HSE12 gives Mg3Hg4Se7 (R3m) a calculated band gap of 0.77 eV. DFT-r2SCAN predicts that Y2Pt3Pd3 (Pmmm) has a lattice parameter a of 4.061 Å, a b-axis length of 4.095 Å, a unit-cell edge length c of 8.289 Å, a calculated density of 13.04 g cm⁻³, a mean nearest-neighbor separation of 2.884 Å and a minimum first-shell distance around Pd of 2.884 Å. DFT-HSE06 predicts that Co$_6$Sn$_5$Al (No. 65) ((010)-plane biaxial strain: +3.6%, cell clamped out of plane) has a magnetic moment per atom of 0.53 μB/atom. evGW0@r2SCAN predicts that MgIn$_2$Se$_2$Te$_2$ (No. 5) ((001)-plane biaxial strain: -3.6%, cell clamped out of plane) has a calculated minimum direct band gap of 2.203 eV. PBEsol+DMFT predicts that Ca$_3$Mn$_2$O$_7$ (No. 139) (remark: not the ground state) has a max. long-lived d moment (PM state) of 2.882 μ_B and a maximum instantaneous local moment of a d shell of 3.093 μ_B. DFT-PBEsol predicts that MnCo$_2$Al (No. 221) has a spin polarization near E$_F$ of 70.89 %, a largest single-site spin moment (m$_{max}$) of 2.466 μ_B and an energy relative to the Fm$\bar{3}$m ordering of 44.30 meV/atom. optB88-vdW gives ZrTa$_2$C$_3$ (No. 139) a N(E) within ~0.2 eV of E$_F$ of 0.304 states/eV per atom. MS1 gives Zr$_2$BP (No. 63) a V/N of 16.4 A^3/atom.